First-principles data

Q: What does r²SCAN+rVV10 give for a top Zr atom (originally bonded to 6 F) carrying 2 H (the surface has 2 F fewer) on β-ZrF4(100) (1.54 nm² cell)?
A: The Bader charge of the Zr atom is 2.63 e, the total Bader charge of the ligands is -1.05 e, the outward displacement of the Zr atom is 0.00 Å, the length of the Zr atom's shortest bond to the surface is 2.12 Å and the number of the Zr atom's remaining bonds to the surface is 4.

Q: What does r²SCAN+rVV10 give for a top Zr atom (originally bonded to 6 F) carrying 1 TMEDA (TMEDA = tetramethylethylenediamine) on β-ZrF4(-111) (1.80 nm² cell)?
A: The Bader charge of the Zr atom is 2.82 e, the total Bader charge of the ligands is 0.29 e, the outward displacement of the Zr atom is 0.27 Å, the length of the Zr atom's shortest bond to the surface is 2.09 Å and the number of the Zr atom's remaining bonds to the surface is 5.